amorphous SiO2 with 4.1 F per nm², etch step (*O)2SiF2 + CF2(g) → (*O)SiF2-CF2-*O (CF2 inserting into the Si-O back bond; once the site has reacted with 1 HF), at a site with one Si that starts bonded to F at 1.56, F at 1.57, O at 1.60 and O at 1.60 Å, whose 1.60 Å bond breaks, 1.45 nm² cell | HSE06-D3(BJ)//r2SCAN+rVV10 (remark: one edge is a state of the slab's back; one patch of a glass that a learned potential made; one site of one small amorphous model; the surface is metastable, as it has a lower form) | calculated initial thin-slab band gap including surface states 7.67 eV | vacuum-aligned HOMO level of the starting slab -9.83 eV | E_LUMO (slab, before reaction, vs. vacuum) -2.16 eV | calculated electronic gap of the thin slab model at the TS geometry, counting surface states 7.13 eV | calculated band gap of the thin slab with adsorbed products, including surface states 7.73 eV
β-Si3N4(0001) with 6.0 × 10¹⁴ NH2/cm² and 6.0 × 10¹⁴ NH/cm², etch step (*N)2(*NH)Si(OCH3) + HCl(g) → (*N)2(*NH)SiCl + CH3OH(g) (HCl replacing OCH3), 1.50 nm² cell | HSE06-D3(BJ)//r2SCAN+rVV10 | calculated initial thin-slab band gap including surface states 4.23 eV | vacuum-aligned HOMO level of the starting slab -4.88 eV | E_LUMO (slab, before reaction, vs. vacuum) -0.65 eV | calculated thin-slab band gap including surface states after the reaction step and removal of any gaseous product 4.36 eV | highest occupied energy level of the slab relative to vacuum after the reaction step and removal of any gaseous product -5.13 eV | lowest unoccupied orbital energy ε_LUMO of the slab relative to E_vac (post-step, any volatile product removed) -0.77 eV
non-crystalline Si2N2O with functional groups at areal densities of 1.7 nm⁻² (NH2), 3.4 nm⁻² (OH) and 3.4 nm⁻² (NH), etch step (*NH)(*O)Si(OH)2 + H2O(g) + H2O(g) → (*NH)Si(OH)3 + *OH + H2O(g) (H2O breaking the Si-O back bond, with a second H2O as the proton's relay; once the site has reacted with 1 H2O), at the Si that starts bonded to O at 1.62, O at 1.63, O at 1.66 and N at 1.71 Å, whose 1.66 Å bond breaks, 1.18 nm² cell | HSE06-D3(BJ)//r2SCAN+rVV10 (remark: one patch of a glass that a learned potential made; one site of one small amorphous model; the surface is metastable, as it has a lower form) | calculated initial thin-slab band gap including surface states 5.05 eV | vacuum-aligned HOMO level of the starting slab -5.99 eV | E_LUMO (slab, before reaction, vs. vacuum) -0.94 eV
hydrogen-passivated Si(100)-2×1 surface with one H bonded to each dimer Si atom, reaction Si-H* + LaCp3 → Si-La(C5H5)2* + CpH (ligand exchange on a hydrogen-ended surface), 1.18 nm² cell | HSE06-D3(BJ)//r2SCAN+rVV10 (remark: its k-points omit Γ, so the gap may be too wide) | calculated band gap of the thin slab before the reaction step (surface states included) 2.12 eV | vacuum-referenced highest occupied level of the unreacted slab -5.50 eV | pre-reaction slab LUMO (vs. vacuum) -3.38 eV | calculated E_gap (thin slab, incl. surface states, TS) 2.10 eV | calculated thin-slab band gap including surface states after the reaction and removal of any gaseous product 2.10 eV | highest occupied level of the slab relative to the vacuum level after the reaction and removal of any gaseous product -4.81 eV